Calculated properties

compound	space group	functional	remark	result	lab value
GdAgGe	No. 189	rVV10	-	longitudinal velocity of sound 3.99 km s⁻¹; shear sound velocity 2.26 km s⁻¹; Debye temperature 267 K	-
full-Heusler Ni2HfSn	Fm-3m	r2SCANh	-	lattice parameter along the a axis 6.214 Å	a = 6.237 Å (AlCu2Mn type, powder)
K2ZnSn2Se6	P4/ncc	DFT-HSE06	-	calculated band-gap energy 2.61 eV	K2ZnSn2Se6 (tetragonal): band gap = 1.71 eV
BaNd2Ti3O10	P21/m	DFT-PBEsol	it relaxed far from the starting structure; of the electrons alone, at long wavelengths	index of refraction (n) 2.32; double refraction 0.108	-